Computed values

The (010) surface of Sr2ScBiO6 in P21/c (5.8 Å film) was studied in DFT (PBEsol), where its electron affinity equals 3.8 eV.